When CaZrPd2 (space group P4/mmm) is calculated with r2SCAN, the density of states within about 0.2 eV of the Fermi level is 0.610 states/eV per atom, the Drude plasma energy (mean over directions) is 4.646 eV, the Drude plasma energy (in the basal plane) is 4.975 eV, the Drude plasma energy (along c) is 3.904 eV, the resistivity times mean free path, ρλ (mean over directions) is 12.66 10⁻¹⁶ Ω m² and the resistivity times mean free path, ρλ (in the basal plane) is 11.61 10⁻¹⁶ Ω m².
We ran HSEsol on NiAl2 (space group P-3m1) and found that its density of states within about 0.2 eV of the Fermi level is 0.286 states/eV per atom and its mean Fermi velocity is 8.057 10⁵ m/s.
When UNBr (space group P4/nmm) is calculated with r2SCAN (remark: doubtful), the density of states within about 0.2 eV of the Fermi level is 0.565 states/eV per atom and the spin polarisation near the Fermi level is 100 %.
We ran r2SCAN+SOC on Tl3H2F (space group Immm) (at 1.5 GPa) and found that its density of states within about 0.2 eV of the Fermi level is 0.101 states/eV per atom.
When NbTiAl (space group Imma) is calculated with r2SCAN, the density of states within about 0.2 eV of the Fermi level is 0.885 states/eV per atom, the Drude plasma energy (mean over directions) is 3.922 eV and the resistivity times mean free path, ρλ (mean over directions) is 11.11 10⁻¹⁶ Ω m².
We ran LDA on SrAgSi (space group P63/mmc) (cell parameters taken from SrCuSi) (remark: doubtful: the average over energy may be far from the value at the Fermi level itself, and can even change the other way) and found that its density of states within about 0.2 eV of the Fermi level is 0.526 states/eV per atom.
When Zn3SnO (space group Pm-3m) is calculated with r2SCAN+SOC, the density of states within about 0.2 eV of the Fermi level is 0.329 states/eV per atom.
When HfTe2 (space group P63mc) (-2% (0001) biaxial strain) is calculated with rev-vdW-DF2, the density of states within about 0.2 eV of the Fermi level is 0.326 states/eV per atom, the energy relative to the unstrained cell is 5.444 meV/atom and the mean in-plane stress, positive in tension is -1.472 GPa.
We ran r2SCAN on BaAgBi (space group P-6m2) (cell parameters taken from BaAgSb) and found that its density of states within about 0.2 eV of the Fermi level is 0.156 states/eV per atom and its mean Fermi velocity is 2.281 10⁵ m/s.
When Nb5Ni (space group Cmmm) (+2% biaxial strain in the (001) plane, other dimensions held) is calculated with r2SCAN, the density of states within about 0.2 eV of the Fermi level is 1.013 states/eV per atom, the energy relative to the unstrained cell is 16.42 meV/atom and the mean in-plane stress, positive in tension is 7.372 GPa.
When ordered PbSi0.25Ge0.75 (space group P3m1) ((10-10) plane strained biaxially by -2.25%, remaining dimensions unchanged) is calculated with AM05, the density of states within about 0.2 eV of the Fermi level is 0.141 states/eV per atom, the energy relative to the unstrained cell is 10.46 meV/atom and the mean in-plane stress, positive in tension is -2.484 GPa.
We ran LDA+SOC on Zr3TaC (space group Pm-3m) (on the lattice of Ti3TaC) and found that its density of states within about 0.2 eV of the Fermi level is 0.661 states/eV per atom.
We ran optB88-vdW on Al2B3As3Sb2 (space group Imm2) and found that its density of states within about 0.2 eV of the Fermi level is 0.073 states/eV per atom.
When YZn2Ge (space group P4/mmm) is calculated with LDA, the density of states within about 0.2 eV of the Fermi level is 0.271 states/eV per atom, the mean Fermi velocity is 9.133 10⁵ m/s, the shear modulus (Hill average) is 62.66 GPa, the Young's modulus (Hill average) is 153.4 GPa, the elastic constant C11 is 175.1 GPa and the elastic constant C12 is 78.92 GPa.
When Zr6PtSb2 (space group P-62m) (+3.6% (11-20) biaxial strain) is calculated with HSE06, the density of states within about 0.2 eV of the Fermi level is 0.561 states/eV per atom, the energy relative to the unstrained cell is 37.55 meV/atom and the mean in-plane stress, positive in tension is 7.022 GPa.
When LuZrN2 (space group R-3m) is calculated with rev-vdW-DF2, the density of states within about 0.2 eV of the Fermi level is 0.237 states/eV per atom and the mean Fermi velocity is 8.243 10⁵ m/s.